DFT results

CaMgLuWO6 (Cm) by r²SCAN -> minimum optical phonon frequency ω_min at the Γ point (imaginary modes negative) 125.2 cm^-1
PbZn3Se2Te2 (R3m), on the lattice of HgZn3Se2Te2 by HSE -> calculated band-gap energy 1.29 eV